Computed values

1. (111) superlattice composed of the perovskites SrTiO3 and LaAlO3, period of 3 + 1 cation planes, relaxed to zero stress: r²SCAN+rVV10 (remark: not checked against measurements) energy relative to 0.75 perovskite SrTiO3 + 0.25 perovskite LaAlO3 23.7 meV per formula unit